1. HfO2 in Pca21, (100) surface, 10.4 Å film: HSE06@PBE calculated band gap 5.92 eV [measured: bulk HfO2 (phase not stated): band gap = 5.6 eV]